Simulation summary

## (2×2) phase of fcc-site O on Ir(111) at 1/4 ML coverage, surface Ir atom (bonded to H and 9 Ir, and to Si of the adsorbate; 1.1 Å below the adsorbate-free surface's top heavy atom; one of 2 alike) beside reacted SiH3Cl (split into ClSi (on Ir and O), 2 × H (on Ir) and OH (with O from the slab, with no bond to the surface)), surface concentration Γ = 0.98 nm⁻²
PBEsol ΔSCF on r²SCAN+rVV10 geometries results
remark: its lab check passed, but had no case like this; other products may be lower
Ir 4f7/2 XPS peak position on a Fermi-referenced binding-energy scale calibrated with one measured line: 60.66 eV
Ir 4f7/2 BE shift from the substrate signal: -0.15 eV